Calculated properties

## Mo3S3Se2Te (space group P3m1), neutral Mo vacancy (V_Mo) (next to 6 S), 36 atoms per supercell, pure elements as reference
MACE-MPA-0+D3(BJ) (machine-learned potential) results
E_form: 4.94 eV

## Ti2Ir3Rh3 (space group P-6m2), neutral Rh vacancy (V_Rh), 24 atoms per supercell, pure elements as reference
PBEsol results
E_form: 2.55 eV

## PtNiCuAl3 (space group P3m1), neutral Pt vacancy (V_Pt), 36 atoms per supercell, pure elements as reference
HSE06 results
remark: doubtful: it includes the strain energy of another functional's geometry
E_form: 2.60 eV

## Ba6GaSb2 (space group P31m), neutral Ga-on-Sb antisite, 27-atom cell, from the pure elements
PBEsol results
E_form: 1.76 eV

## CaInO2Cl (space group C2/m), neutral O vacancy (V_O) (next to 1 Ca and 3 In), 30 atoms per supercell, pure elements as reference
SevenNet-l3i5 (machine-learned potential) results
E_form: 3.98 eV

## InAlPSb (space group Pmm2), neutral Sb on the P site (Sb_P) (site 2 of 3), 24 atoms per supercell, pure elements as reference
r²SCAN results
E_form: 0.71 eV

## HfTa5C5 (space group C2/m), neutral Ta vacancy (V_Ta) (site 1 of 3), 33 atoms per supercell, pure elements as reference
PBEsol results
E_form: 4.02 eV

## CsPbIrH6 (space group P3m1), neutral Pb vacancy (V_Pb), 72 atoms per supercell, pure elements as reference
AM05 results
remark: doubtful: it includes the strain energy of another functional's geometry
E_form: 1.81 eV